Formula	Symmetry	System	Theory	Remark	Result
(001)-oriented CuPt2 surface	Cmcm	film thickness 5.8 Å	r2SCAN+SOC	-	density of states within about 0.2 eV of the Fermi level 1.185 states/eV per atom
EuPdGe3	I4mm	-	SevenNet-0 (machine-learned potential)	-	volume 20.6 Å³/atom
B2 RuTi	-	-	HSE03	-	density of states within about 0.4 eV of the Fermi level 0.185 states/eV per atom
(11-20)-oriented AgAuK2Te2 surface	P-6m2	film thickness 9.4 Å	WC	-	ionization potential 4.29 eV
GaInSSe	P3m1	-	HSE06+D3	-	calculated band gap 1.52 eV
InMg2PtSr	I4mm	-	DFT (r2SCAN)	-	formation energy -0.59 eV/atom
MoSi2-type PdTi2	I4/mmm	Si_Ti defect, 1 of 18 replaced	OFR2	doubtful: it includes the strain energy of another functional's geometry	substitution energy -0.41 eV
SSc6Se7Y	P1	near configuration	PET-OMat-S (machine-learned potential)	-	interaction energy of the pair (negative for attraction) 0.192 eV
K2NbO6Sn	Fm-3m	Ga_Sn defect, 1 of 4 replaced	HISS	-	density of states within about 0.4 eV of the Fermi level 0.447 states/eV per atom
BNbV	I4/mmm	-	DFT-PBEsol	-	formation energy -0.60 eV/atom
Br6Cs2Mn	-	slab cut parallel to the (111) plane, roughly 12 angstroms thick, using the ordered phase's crystallographic axes	hybrid DFT (HSE06)	-	electron affinity 5.31 eV
(101)-oriented Cu2MoPt3 surface	P4/mmm	film thickness 8.0 Å	DFT (r2SCAN)	-	work function 5.17 eV
(100)-oriented Ag2Al2SSe3 surface	C2	film thickness 10.8 Å	TASK	-	ionization potential 6.59 eV
Sb8Te3	C2/m	neutral Sb vacancy (site 2 of 4), 33-atom cell	HSEsol	-	density of states within about 0.4 eV of the Fermi level 0.241 states/eV per atom
AgAl3Ti2	R-3m	Si_Al defect, 1 of 12 replaced	r2SCAN+D3(BJ)	doubtful: it includes the strain energy of another functional's geometry	substitution energy 0.07 eV
(100)-oriented CaGe2IrMn surface	I-4m2	film thickness 6.0 Å	r2SCAN+rVV10	-	surface energy 1.59 J/m2
Br6Mg2V	C2/m	2D sheet, 1L	DFT (LDA)	-	ionization potential 4.63 eV
Au2Sb	P6_3/mmc	Ga_Sb defect, 1 of 8 replaced	rMS-RPBEl	doubtful: it includes the strain energy of another functional's geometry	substitution energy -0.28 eV
As3Ga6NPSb	Pm	-	PET-OMat-S (machine-learned potential)	-	transverse speed of sound in a polycrystal 2.606 km/s; elastic Debye temperature 309.1 K
C7Ta6V	R-3m	W_Ta defect (site 1 of 3), dopant: W, 16.7%	DFT (r2SCAN)	-	density of states within about 0.4 eV of the Fermi level 0.363 states/eV per atom
Zn2SeMoO7	P21	-	RS-DDH	-	calculated widest gap near the Fermi level 6.467 eV; calculated gap between filled and empty levels 6.467 eV
(010)-oriented SeTe2Zn3 surface	Cc	film thickness 12.6 Å	hybrid DFT (HSE06)	-	calculated smallest direct gap 2.430 eV
(110)-oriented AlMgRh2 surface	P4/mmm	film thickness 10.6 Å	SCAN+rVV10	-	density of states within about 0.2 eV of the Fermi level 0.365 states/eV per atom
Y2FeGa6	-	(111) film, about 15 Å thick (on the ordered crystal's own axes)	DFT (LDA)	-	density of states within about 0.2 eV of the Fermi level 0.515 states/eV per atom; spin polarisation near the Fermi level -23.45 %; largest spin moment on one atom 1.722 μB